Compound & Case & Functional & Remark & Adsorption energy, negative when adsorption is favourable [eV] \\
\hline
phenylamine on clean GaP(110) & 0.80 intact molecules per nm² & ωB97M-V//r2SCAN+rVV10 & the same calculation in r2SCAN+rVV10 missed its lab check & -1.51 \\
EtOH adsorbed on bare tetragonal SrTiO3(001), TiO2-ended & 0.83 intact molecules per nm² & r2SCAN+rVV10 & the real surface's reconstruction is left out & -1.23 \\